Simulation summary

apatite-type Sr5(AsO4)3F; DFT-r2SCAN; electron density of states mass: 0.47 m_e; effective density of conduction states at 300 K: 8e+18 per cm³; distance to the next conduction band: 1.49 eV; hole mass: 14 m_e; hole density of states mass: 12 m_e; effective density of valence states at 300 K: 1.1e+21 per cm³
HgNiCl5 [#15]; r2SCAN+U+rVV10; electron density of states mass: 2.4 m_e; effective density of conduction states at 300 K: 9.6e+19 per cm³; distance to the next conduction band of its spin: 1.46 eV; hole mass: 4.9 m_e; hole density of states mass: 6.8 m_e; effective density of valence states at 300 K: 4.4e+20 per cm³